With r2SCAN+rVV10, we obtain for O₂ (one molecule) on free-standing 1H-MoS₂ monolayer with a ring pore of three Mo and three S columns (dissociated and chemisorbed) (remark: one such state, which may not be the lowest) a net spin moment of 2 Bohr magnetons.
With r2SCAN+rVV10, we obtain for the reaction Hf-N + H2 → Hf-H + H-N of one molecule with one Hf-N bond in Hf₂Si₂O₅N₂ in the amorphous state (at one 2.05 Å bond picked for a low product, with the attacked Hf bonded to 3 N and 3 O, and the leaving N to 1 Si and 2 Hf at angles of 116° and 130° to the bond) (remark: a learned potential made the glass; the attacked bond doesn't fully break) a ZPE(TS) − ZPE(free gas) − ZPE(empty glass) of 0.12 eV.